Computed values

rhenium (Re) (P63/mmc), V substituting for Re at the I2 intrinsic stacking fault on (0001) by PBEsol on r2SCAN geometries (remark: not checked against measurements) → segregation energy (on the site nearest the fault plane, negative if bound) -0.327 eV
BP (F-43m), Zr on B's site at the coherent twin boundary on (111), a rotation twin, charge +1 by PBEsol on rescaled r2SCAN geometries (VASP) (remark: not checked against measurements; uncertain by about 0.005 eV from the potential step across the fault) → segregation energy (on the site nearest the fault plane, negative if bound, from the side of the polar fault on which the guest's energy is lower) 0.275 eV, segregation energy (on the lowest site near the fault, negative if bound, from the side of the polar fault on which the guest's energy is lower) -0.050 eV
carborundum (SiC) (P63mc), interstitial helium atom at a (0001) single Shockley fault (1SSF) with (3,1) stacking, 4H polytype, Zhdanov notation read towards the Si face, charge state 0 by PBEsol on rescaled r2SCAN geometries (VASP) (remark: not checked against measurements) → segregation energy (on the lowest site near the fault's middle, negative if bound) -0.009 eV
zinc monosulfide (ZnS) (F-43m), calcium replacing zinc at the intrinsic stacking fault on the (111) plane, charge state 0 by PBEsol on r2SCAN geometries (remark: not checked against measurements) → segregation energy (on the site nearest the fault plane, negative if bound) -0.090 eV